GeBi2Te4, two-dimensional (2D) nanosheet, uniaxial strain of -1% parallel to the shortest primitive vector / PBEsol / effective mass of electrons 0.10 mₑ
ordered LiTa0.5Nb0.5O3 (R-3, no. 148) / PBE+U / effective mass of electrons 0.61 mₑ
MgPbO2 (P4mm, no. 99), lattice parameters set to MgSnO2 values / rev-vdW-DF2 / effective mass of electrons 0.37 mₑ
ordered InP0.875As0.125 (Cm, no. 8) / r2SCAN / effective mass of electrons 0.07 mₑ
lead metastannate (PbSnO3) (Amm2, no. 38) / GLLB-SC / effective mass of electrons 0.31 mₑ
KSrI3 (P4/mbm, no. 127) / PBE+D3+SOC / effective mass of electrons 0.32 mₑ
InAl5Sb6 (P31m), -2.4% biaxial strain in the (10-10) plane / GLLB-SC (remark: doubtful) / effective mass of electrons 0.16 mₑ
monoclinic sodium hydroxide, biaxially strained by +1.5% in the (010) plane / PW91 / effective mass of electrons 0.48 mₑ